Calculated properties

Crystal & Symmetry & Functional & Logarithmic volume derivative of the magnetic moment & Bulk modulus [GPa] \\
\hline
GaCo$_3$ & Pmmn & DFT-r2SCAN & 0.85 & 185 \\
RhNiFeMo & I$\bar{4}$m2 & DFT-r2SCAN & 1.05 & 235 \\
Co$_4$MgY & F$\bar{4}$3m & DFT-r2SCAN & 0.88 & 120 \\
InMn$_4$Hf & F$\bar{4}$3m & DFT-r2SCAN & 1.33 & 64.5 \\
Mn$_4$WSc & F$\bar{4}$3m & DFT-r2SCAN & 1.56 & 92.6 \\
Pt$_5$Co$_3$ & Cmmm & DFT-r2SCAN & 0.20 & 223 \\
GaPd$_6$Fe$_2$ & Fmmm & DFT-r2SCAN & 0.21 & 170 \\
CaLa4Mg & P4/mmm & DFT-r2SCAN & 2.20 & 23.2 \\